Simulation summary

B diffusion along the Σ11 (113)[1-10] symmetric tilt grain boundary in bcc Mo / r2SCAN meta-GGA (remark: this method missed its lab check) / migration barrier of the interstitial B (along [1-10]): 2.06 eV / migration barrier of the interstitial B (along [33-2]): 3.91 eV